Compound, Space group, Theory, Remark, net magnetic moment μ [μB/atom]
GaSi₂, "Pmna, no. 53", r2SCAN, -, 0.0
Cu₂Ga₂TaSe₅, "P1, no. 1", r2SCAN+rVV10, -, 0.0
CuSnO3, Ibca, r2SCAN+U, -, 0.0
CoMn₂O₅, "P2₁, no. 4", r2SCAN+U, -, 0.4
MoMn₃AlAs₄, "Ama2, no. 40", r2SCAN+rVV10, -, 1.1
Cs₂CuNbS₄, "Imm2, no. 44", r2SCAN, -, 0.0
SrYGaTe₄, "P-1, no. 2", r2SCAN, -, 0.0
BeAl₂SiN₄, "Pmn2₁, no. 31", r2SCAN, -, 0.0
Ag₂ScRuO₅, "P2/c, no. 13", r2SCAN, -, 0.0
Ti₂VMn, "Fm-3m, no. 225", revTPSS, -, 0.0
Sn2WO4, Pbam, r2SCAN+rVV10, -, 0.0
VPd₃S, "Cc, no. 9", r2SCAN, -, 0.0
V₂CrTcNiAlB₄, "Pmm2, no. 25", r2SCAN, the magnetic order is undecided, 0.1
ScGaO, "P4/nmm, no. 129", r2SCAN, -, 0.0
Y₂MnBBi, "C2/m, no. 12", r2SCAN+rVV10, -, 0.0
PbTcO₃, "R-3c, no. 167", r2SCAN, -, 0.0
Ti₇Ge, "Fm-3m, no. 225", r2SCAN, -, 0.0
Mg₆Ni₃Fe₂O₁₂, "C2/m, no. 12", r2SCAN+U, the magnetic order is undecided, 0.3
Co₂CuGe₃, "P2₁, no. 4", r2SCAN, -, 0.0
Fe₃CoBe₁₆Si₄, "P-43m, no. 215", r2SCAN, -, 0.0
MgMn₂C, "P6₃/mmc, no. 194", r2SCAN, -, 0.0
Li2PdH2, I4/mmm, r2SCAN, -, 0.0
NaInSnSb, R-3m, r2SCAN+rVV10, -, 0.0
SrCaSi₂F₁₂, "P2, no. 3", r2SCAN, -, 0.0
In₂AlN₂, "Cmc2₁, no. 36", r2SCAN, -, 0.0
Sc₅Zr₂S₈, "I4/mmm, no. 139", r2SCAN+rVV10, -, 0.0
FeSi3, Fmmm, r2SCAN, -, 0.0
Nb₂MoTe₄, "P-1, no. 2", r2SCAN+rVV10, -, 0.0
Tl₂TiO₅, "Pnma, no. 62", r2SCANh, -, 0.0
Co₃SnSi, "Pnma, no. 62", r2SCAN, -, 0.0
MoAl₂, "Immm, no. 71", r2SCAN, -, 0.0
PaMn₂GaGe, "I4mm, no. 107", r2SCAN, -, 0.0